Simulation summary

1. PbSrSiO4 in #19: DFT (r2SCAN) O 2p electron count per atom (filled states) 5.1, DOS-weighted average of E − E_VBM over occupied O 2p states -2.16 eV
2. Zr2NiPd3Al2 in P3m1: DFT (r2SCAN) elastic modulus c11 235 GPa, elastic modulus c12 132 GPa, elastic modulus c13 111 GPa, elastic modulus c33 245 GPa, elastic modulus c44 47.1 GPa, elastic modulus c14 5.2 GPa
3. GeVMoO6 in #7: r²SCAN+U average partial charge on germanium by Bader partitioning 2.56 e, average partial charge on vanadium by Bader partitioning 2.23 e, average partial charge on molybdenum by Bader partitioning 2.45 e, average partial charge on oxygen by Bader partitioning -1.21 e
4. Sn3Pd4Ca2Sb in #115: DFT (r2SCAN) crystal density 7.25 g cm⁻³